DFT results

[GGA-PBE] K₂Na₂Pb₂PN₃ in Fmm2: energy relative to the composition-weighted average of KNaPbN₂ and KNaPbP₂ in their P4̄m2 forms = 24.56 meV/atom